Within r²SCAN, an O atom (bonded to 1 In, 2 Ga and 1 Zn; 3.35 Å from the defect) at interstitial H (charge +1; as a hydroxyl; nearest metals Ga at 2.3 Å, In at 2.5 Å, In at 2.8 Å, In at 3.1 Å and Zn at 3.2 Å) in amorphous InGaZnO4 (cooled at 3 K/ps) (remark: such values missed their lab check; a learned potential made the glass; the sign means little, as η is near 1) is found to have a nuclear quadrupole coupling constant C_Q of ¹⁷O of 1.91 MHz and a η (EFG) of 0.92.
Within harmonic transition-state theory on RPBE//rev-vdW-DF2, the reaction N2* → 2 N* on Rh(111) precovered with 11.9 F per nm² (1.01 nm² cell) (remark: the layer rearranges into a higher form than its reference, and a lower one may exist; the reactant is unbound in this method, so this means little) is found to have a base-10 logarithm of the forward reaction rate constant in s⁻¹ at 200 °C of -42.8, a base-10 logarithm of the forward reaction rate constant in s⁻¹ at 300 °C of -33.3 and a base-10 logarithm of the forward reaction rate constant in s⁻¹ at 400 °C of -26.6.
Within RPBE//r²SCAN+rVV10, the reaction C2H2(g) → C2H2* (addition to dangling bonds; one C atom bonds to each site) at neighbouring atoms of two dimers in one row (bare Ge and bare Ge) on clean Ge(001)-2×1 (2.56 nm² cell) (remark: r2SCAN+rVV10 missed its lab check on barriers) is found to have a ΔE‡ (from the adsorbed state) of 0.79 eV, an energy of the transition state above the separated reactants of 0.81 eV and a reverse barrier of 0.36 eV.
Within r²SCAN on r²SCAN+rVV10 geometries, a surface Si atom (bonded to 4 O, and to N of the adsorbate; 1.0 Å below the adsorbate-free surface's top heavy atom) beside intact adsorbed HfCp(NMe2)3 on dehydrated amorphous SiO2 with strained, exposed Si sites and 1.4 free OH/nm² (surface coverage 0.69 nm⁻²) (remark: one small patch, and a learned potential made the glass; the surface is metastable, as it has a lower form; partly dissociated, with a bond stretched by over 18%) is found to have an initial-state Bader charge of Si (no core hole) of 3.19 e and a Q_Bader of Si (final state, incl. core-hole charge) of 3.25 e.
Ta(NH3)Br3* → TaBr3* + NH3* on TaN(10-11) (ε phase, N-term.) was studied in RPBE//rev-vdW-DF2 (remark: this method puts whole depositions too far uphill), where its ΔEr (each adsorbed species calculated separately) equals -0.44 eV.
The point defect Si_i in GaSb was studied in r²SCAN+rVV10 with HSE06 band edges (remark: a lower state may be missing; a charge may not be stable), where its lowest stable charge state equals -1 e.
Within HSE06 on r²SCAN+rVV10 geometries, a Pbcn HfO2 (010) slab in vacuum (5 cation layers) (indexed with a = 4.9 Å, b = 5.7 Å, c = 5.2 Å, no adsorbates) (remark: not checked against measurements; the k-mesh can miss a band edge) is found to have an IP (average of both sides) of 8.02 eV, an Eea averaged over the two sides of 2.24 eV and a calculated band gap Eg (counting any surface states) of 5.78 eV.
Within CCSD(T)//ωB97X-D3(BJ), gas-phase dissociative attachment (e + SiH2(NSi2H6) → NSi2H6⁻ + SiH2) (remark: not checked against measurements) is found to have a 0 K thermochemical threshold energy of 0.71 eV.
the gas-phase dissociation AlF3⁻ → AlF2 + F⁻ was studied in ωB97M-V//ωB97X-D3(BJ) (remark: not checked against measurements), where its ΔE_diss(0 K) equals 4.14 eV.
Within LC-ωPBE-D3(BJ)/SMD//B3LYP-D4 with no outer waters, [SiF3(OH)3]2- + HF = [SiF4(OH)2]2- + H2O (aqueous) (remark: not checked against measurements, and ωB97M-V/SMD's mean absolute error on binding constants is 8.1 log units) is found to have a decimal logarithm of the equilibrium constant K at 25 °C of 12.2.
The point defect O_i in Mo3Al in Pm-3n (O at its preferred site, with 1 Al and 3 Mo in its coordination shell) was studied in r²SCAN (remark: rough, from a coarse k-mesh), where its trace of the relaxation volume tensor equals 10.7 Å3.
A C atom (in C3H9Si; bonded to 3 H and Si) of reacted SiHMe3 (split into C3H9Si (on W) and H (on W)) on bare W(110) (coverage 0.88 per nm²) was studied in r²SCAN ΔSCF on r²SCAN+rVV10 geometries (remark: its lab check passed, but had no case like this; other products may be lower), where its binding energy of the C 1s photoemission line (zero at the Fermi level, calibrated using one measured line) equals 283.77 eV.
the hydrolysis of the Si-Si bond in SiH2(OH)-SiH2OH (a cluster model of silicon) in aqueous solution (in neat water with 3 additional explicit waters, associative route) was studied in DLPNO-CCSD(T)/CBS//B3LYP-D4 plus ωB97M-V/SMD solvation (remark: this method missed its lab check), where its ΔGRC relative to isolated reactants (T = 25 °C) equals 11.5 kJ/mol, its ΔG for forming the first intermediate, an adduct, from the separate reactants at 25 °C equals 106.4 kJ/mol, its free energy of the second transition state (Si–Si bond breaking) with respect to the isolated reactants at 25 °C equals 124.7 kJ/mol, its Gibbs free energy of the second intermediate (bond cleaved, new group on the central atom) relative to the separated reactants at 25 °C equals 83.0 kJ/mol, its ΔG‡ of TS3 (step with 3 H transfers) with respect to the separated reactants at 25 °C equals 89.1 kJ/mol and its Gibbs free energy of the product complex relative to the separated reactants at 25 °C equals -99.9 kJ/mol.
Within r²SCAN, B_C-H_i in 4H-SiC in P6_3mc (4H polytype, charge 0, Cs symmetry, local vibrational mode: the highest of 2, mainly a stretch of B-H) is found to have a harmonic frequency of 2582 cm⁻¹, a harmonic frequency with the defect's H replaced by D of 1902 cm⁻¹ and a harmonic LVM frequency for ¹⁰B instead of ¹¹B at the defect B site of 2592 cm⁻¹.
the formation of the HfO⁺/H⁻ ion pair in electron collisions with free Hf(O)H molecules was studied in PBE0-D3(BJ)//ωB97X-D3(BJ) (remark: not checked against measurements), where its 0 K thermochemical threshold energy equals 9.48 eV.
the gas-phase dissociation CuH(acac)⁺ (rearranged) → Cu(acac)⁺ + H (acac: acetylacetonato) was studied in ωB97M-V//ωB97X-D3(BJ) (remark: not checked against measurements), where its ΔE_diss(0 K) equals 3.30 eV.
Within HSE06 ΔSCF on r²SCAN geometries, an O atom (neighbours Ga at 1.86 Å (which has 4 O), In at 2.09 Å (5 O), In at 2.13 Å (5 O)) in In-Ga-Zn oxide (amorphous, 3:1:2 metal atomic ratio) (pristine structure from quench run 5) (remark: not checked against measurements; a learned potential made the glass) is found to have an O 1s core-level shift (CLS) from the mean O binding energy in the pristine film of 0.15 eV.
Within CCSD(T)//ωB97X-D3(BJ), the gas-phase dissociative electron attachment e⁻ + SiMe2(SH) → SiMe(SH)⁻ + CH3 (remark: not checked against measurements) is found to have a 0 K thermochemical threshold energy of 1.61 eV.
Within harmonic transition-state theory on RPBE//rev-vdW-DF2, RuH2* + H* → RuH* + H2* on Ru/Si-terminated CsCl-type RuSi(110) (remark: the path may rise further; only an estimate, as no saddle converged) is found to have a log10 of the forward rate constant in s⁻¹ at 200 °C, per site at unit coverages of 6.4, a log10 of the forward rate constant in s⁻¹ at 300 °C, per site at unit coverages of 7.4, a log10 of the forward rate constant in s⁻¹ at 400 °C, per site at unit coverages of 8.2 and a lg(k_rev/s⁻¹) at 300 °C, site-normalised, unit coverages of 11.4.
Within PBEsol ΔSCF on r²SCAN+rVV10 geometries, an O atom (in C8H10O2Ru; bonded to C; one of 2 alike) of the adsorbed product of the step Ru(dmbd)(CO)3 → Ru(dmbd)(CO)2* + CO* (dmbd = 2,3-dimethylbutadiene) on pristine Pt(111) (surface coverage 0.94 nm⁻²) (remark: its lab check passed, but had no case like this; the program warned about the relaxation's electronic state; the product may have lower forms) is found to have a binding energy of the O 1s photoemission line (zero at the Fermi level, calibrated using one measured line) of 531.10 eV.
the isolated neutral Re–Bi diatomic system (lowest-lying state found, central collision (b = 0), energy in the centre-of-mass frame) was studied in scalar-relativistic ωB97M-V (remark: not checked against measurements; lacks spin-orbit coupling, which matters here), where its r_min at 1 eV equals 2.118 angstrom, its r_min at 3 eV equals 2.014 angstrom, its r_min at 10 eV equals 1.829 angstrom, its r_min at 30 eV equals 1.602 angstrom and its r_min at 100 eV equals 1.307 angstrom.
an isolated pair of neutral Zr and Xe atoms (lowest electronic state found, relative to the separate atoms) was studied in scalar-relativistic LDA (remark: not checked against measurements), where its interatomic potential energy U(r) at r = 0.35 Å equals 8358.4 eV, its interatomic potential energy U(r) at r = 0.4 Å equals 5732.2 eV, its interatomic potential energy U(r) at r = 0.45 Å equals 4112.0 eV, its interatomic potential energy U(r) at r = 0.5 Å equals 3060.9 eV, its interatomic potential energy U(r) at r = 0.6 Å equals 1768.4 eV and its interatomic potential energy U(r) at r = 0.7 Å equals 1034.2 eV.
the activated complex through which In(CH3)3 and SiCl4 exchange ligands in the gas phase to form In(CH3)2Cl and SiCl3CH3 (on the singlet surface) was studied in ωB97X-D3(BJ), where its In-C distance (breaking bond) equals 2.28 angstrom, its order of the breaking indium-carbon bond from Mayer analysis equals 0.62, its Si-Cl distance (breaking bond) equals 2.11 angstrom, its order of the breaking silicon-chlorine bond from Mayer analysis equals 0.97, its distance between the In and Cl atoms of the bond being made equals 2.64 angstrom and its Mayer bond order of the developing indium–chlorine bond equals 0.29.
CH2NCH(ads) → CHNCH(ads) + H(ads) on the Ir(111) surface was studied in optB88-vdW//rev-vdW-DF2 (remark: not checked against measurements), where its ΔEr (each adsorbed species calculated separately) equals 0.29 eV.